First-principles data

tetragonal GaFe7 [I4/mmm, tetragonal], biaxially strained by +3% in the (110) plane
functional: DFT (PBEsol)
volume: 11.5 Å³/atom

Si4C3Ge [I-42m]
functional: DFT (PBEsol)
volume: 12.5 Å³/atom

ZnCd2Al2S6 [P1]
functional: r2SCAN meta-GGA
volume: 23.2 Å³/atom

CaAuZn2Si [I4mm]
functional: DFT (PBEsol)
volume: 18.3 Å³/atom

monoclinic HfCs2Cl4Br2 [C2/m, monoclinic], biaxially strained by +1% in the (100) plane
functional: DFT (PBEsol)
volume: 32.2 Å³/atom

C54 Al2Ru
functional: PET-OMAD-S (machine-learned potential)
volume: 13.7 Å³/atom

orthorhombic AlGaPN [Pmm2, orthorhombic]
functional: PET-MAD-S 1.6 (machine-learned potential)
volume: 15.1 Å³/atom

orthorhombic Co2Mo [Cmcm, orthorhombic], at 15 gigapascals
functional: r2SCAN meta-GGA
volume: 11.2 Å³/atom

orthorhombic Pd2V2Ta [Fmmm, orthorhombic]
functional: r2SCAN meta-GGA
volume: 14.9 Å³/atom

tetragonal SnHg3SeTe3 [P4/mmm, tetragonal]
functional: HSE06 hybrid DFT
volume: 27.8 Å³/atom

orthorhombic AgW3 [Immm, orthorhombic]
functional: EAM (force field)
remark: doubtful: it relaxed to a cell whose proportions differ from the given one's by over 8%
volume: 16.6 Å³/atom

trigonal Zr2CN4 [P-3m1, trigonal]
functional: vdW-DF
volume: 13.1 Å³/atom

cubic GaAgFr2F6 [Fm-3m, cubic], biaxially strained by +1.5% in the (111) plane
functional: HSE06 hybrid DFT
volume: 18.5 Å³/atom

orthorhombic Ag2GeSiSe4 [Fmm2, orthorhombic]
functional: SevenNet-l3i5 (machine-learned potential)
volume: 25.9 Å³/atom

orthorhombic Cu2Ag2Li [Cmcm, orthorhombic]
functional: DFT (PBEsol)
volume: 13.9 Å³/atom

tetragonal BiNa2OF5 [I4mm, tetragonal]
functional: PBE0
volume: 18.1 Å³/atom